Calculated properties

formula & symmetry & case & method & remark & result \\
\hline
Li$_{3}$AgBr$_{3}$I & Cm & - & r2SCAN & - & lowest q = 0 optical phonon frequency ν$_{opt}$ (minus sign if imaginary) 37.94 cm^-1; relative permittivity ε$_{r}$ (electronic contribution, averaged over directions) 3.079; zero-frequency electronic refractive index (directional average) 1.755 \\
BaLaRh$_{2}$Ge$_{2}$ & P4mm & - & HSE06 & doubtful: it relaxed to a cell whose proportions differ from the given one's by over 8% & lowest q = 0 optical phonon frequency ν$_{opt}$ (minus sign if imaginary) 76.05 cm^-1 \\
Li$_{2}$CaSiS$_{4}$ & I$\bar{4}$2m & - & PBEsol & - & lowest q = 0 optical phonon frequency ν$_{opt}$ (minus sign if imaginary) 128.6 cm^-1; relative permittivity ε$_{r}$ (electronic contribution, averaged over directions) 5.129; zero-frequency electronic refractive index (directional average) 2.265; refractive index difference n$_{e}$ − n$_{o}$ -0.010 \\
BaMgCd & P$\bar{6}$m2 & same cell size and shape as BaMgAg & r2SCAN & - & lowest q = 0 optical phonon frequency ν$_{opt}$ (minus sign if imaginary) 75.52 cm^-1 \\